DFT results

rhombohedral Fe7Cr6 [R-3m], (0001) in-plane biaxial strain of -1% by SevenNet-0 (machine-learned potential) → V/N 11 Å³ per atom
C26H8Br2F14N2O4 [P-1] by r²SCAN+D3(BJ) (remark: doubtful: two programs disagree under rVV10) → b-axis length 11.05 Å, unit cell dimension c 11.38 Å
rhombohedral Fe4ZnGa3 [R-3m] by DFT-HSE06 (remark: doubtful: the run may have ended in a false, metastable or unconverged electronic or spin state) → magnetic moment per atom 1.2 μ_B/atom
monoclinic Cd5Hg2STe6 [Cm], (001) biaxial strain, ε_∥ = +2.4%, ε_⊥ = 0 by DFT-PBEsol (remark: doubtful: two programs disagree under PBEsol) → strain energy 10.25 meV atom⁻¹
rhombohedral Sn3S5Se [R3] by evGW0@r²SCAN → computed direct gap E_g,dir 2.518 eV
LiHfCoGe [F-43m] by WC → enthalpy of formation -0.5 eV/atom
tetragonal LuCuP2 [P4/nmm] by SG4 → V/N 15 Å³ per atom
Pb5S2Se2Te [C2/m] by DFT-PBEsol → V/N 28 Å³ per atom
Cd2CrAl3O8 [R-3m] by DFT-r2SCAN → V/N 11 Å³ per atom
trigonal Zr3TaAl2C2 [P-3m1] by DFT-PBEsol → ρ 6.807 g/cm^3, avg. NN distance r_NN 2.424 Å, lattice parameter along the a axis 3.238 Å, unit cell dimension c 28.62 Å, average of the 3 shortest interatomic distances from the Ta site 2.202 Å
trigonal Ti3S5Te [P31m], fixed Hf3S5Te cell by SG4 (remark: doubtful: the gap is so narrow that the bands may be inverted) → CBM effective mass 1.34 mₑ
rhombohedral GaBPAs [R3m] by DFT (LDA) → V/N 17 Å³ per atom
trigonal GaAl3SbAs3 [P3m1], (0001) in-plane biaxial strain of +2.4% by HLE17 → computed bandgap energy 0.2 eV
orthorhombic Fe2Ni [Immm] by DFT-PBEsol → lattice parameter along the a axis 2.505 Å, b-axis length 3.385 Å, unit cell dimension c 7.806 Å, ρ 8.549 g/cm^3, avg. NN distance r_NN 2.469 Å, shortest center-to-vertex distance in the Ni coordination polyhedron 2.469 Å
Bi3RuMn2O9 [C2/m] by DFT-PBEsol → V/N 12 Å³ per atom
triclinic Hg3GeO4 [P1] by rev-vdW-DF2 → V/N 18 Å³ per atom
TiSn2S6 [P-31m] by PBEsol+DMFT → computed bandgap energy 0.4 eV
rhombohedral CClN [R3m] by HSE06+BSE → lowest direct exciton binding energy 3.865 eV, first bright exciton energy E_X 4.597 eV, refractive index n at 589 nm with electron-hole interaction 1.719
monoclinic Mg4In4Al [Cm] by DFT-r2SCAN → average of the 12 shortest interatomic distances from the Al site 3.134 Å
tetragonal CaBeSe2 [I-42d] by BEEF-vdW (remark: doubtful) → CBM effective mass 1.38 mₑ
triclinic C9H7N3OTe [P-1] by HSE06+D3 → V/N 11 Å³ per atom
orthorhombic Ag4MnNiGe2S8 [Amm2] by PET-OMat-S (machine-learned potential) → V/N 22 Å³ per atom
WV2CN2 [I4/mmm] by PET-OMat-S (machine-learned potential) → Debye temperature (elastic) 606.8 K
tetragonal Ti2Ag5 [I4/mmm] by BEEF-vdW → density of states within about 0.2 eV of the Fermi energy 0.491 states/eV per atom
orthorhombic CrRh5 [Cmmm] by DFT-r2SCAN (remark: doubtful: it includes the strain energy of another functional's geometry) → enthalpy of formation -0.1 eV/atom
tetragonal Pd5GaP [P4/mmm] by DFT-HSE06 → enthalpy of formation -0.8 eV/atom
orthorhombic Ir3Cu2Zn3 [Immm], fixed Ni3Cu2Zn3 cell by DFT-r2SCAN → avg. NN distance r_NN 2.413 Å, average of the 14 shortest interatomic distances from the Ir site 2.645 Å
Nb3WPt8 [Immm] by TM (remark: doubtful: it includes the strain energy of another functional's geometry) → enthalpy of formation -0.5 eV/atom
tetragonal Mg3La4Ge [P4/mmm], (110) in-plane biaxial strain of +0.5% by DFT-r2SCAN → V/N 30 Å³ per atom
monoclinic PbCd3S4 [Pm], (001) in-plane biaxial strain of +2.25% by DFT-PBEsol → V/N 27 Å³ per atom
monoclinic In4AlPAs4 [Cm], (001) biaxial strain, ε_∥ = +2%, ε_⊥ = 0 by DFT-HSE06 → computed direct gap E_g,dir 0.738 eV
tetragonal Cd6InSb [I4/mmm] by DFT-HSE06 (remark: doubtful) → density of states within about 0.2 eV of the Fermi energy 0.346 states/eV per atom